Formula	Space group	Method	Debye temperature (elastic) [K]
Sn₄Ag₃Cu₂Ni₃	P2/m	MACE-MPA-0 (machine-learned potential)	183.0